First-principles data

CH2 on Si-terminated tetragonal WSi2(112) with 4.8 CH3 nm⁻² preadsorbed, cell cross-section 1.24 nm^2 by RPBE//rev-vdW-DF2 (remark: the same calculation in rev-vdW-DF2 missed its lab check on clean surfaces; the surface itself rearranges) → ΔE_ads relative to the clean surface (positive = weaker adsorption) 0.62 eV
monoclinic ZrO2, C(O)-C(O) associate, charge +1, spin 1/2, on the O site with 3 Zr at a mean 2.09 Å and the O site with 3 Zr at a mean 2.09 Å, about C1 symmetry, nucleus: Zr with 6 O at 2.06 to 2.22 Å and 1 C at 2.38 Å, 2.38 Å from the atom with the most spin by r²SCAN on HSE06 geometries (remark: hardly checked against measurements for such a metal; the orbital term is left out, and may be large; the isotropic part lacks core polarization; in a test radical the isotropic part was over 25% off the all-electron value) → ⁹¹Zr anisotropic hyperfine coupling constant b (A∥ = a + 2b) -2.59 MHz
Si(100)-(2×1), with one H on each dimer atom, band of the symmetric Si-O stretch of O bonded to C and Si (mixed with the skeletal bend at CH bonded to two C; the lower in wavenumber of 2 such; one mode per cell) at the reacting site after the step Si-H* + SiPh(OMe)3 → Si-SiPh(OMe)2* + MeOH, 1.2 nm² cell by DFT-PBEsol (remark: not checked against measurements; the product may have lower forms) → absolute IR intensity A per cell (E-field perpendicular to the surface) 13 km/mol
aqueous conversion of [Fe(C8H4O4)(H2O)4]⁺ (octahedral, sextet, ligand bound by 2 carboxyl O) to [Fe(C8H5O4)(OH)(H2O)4]⁺ (octahedral, sextet, ligand bound by 1 carboxyl O, protonated at carboxyl O), balanced by liquid water; ligand, in any protonation state: phthalate by r²SCAN-D4/SMD//B3LYP-D4 with no outer waters (remark: not checked against measurements) → standard-state Gibbs free energy change (25 °C) 5.5 kJ/mol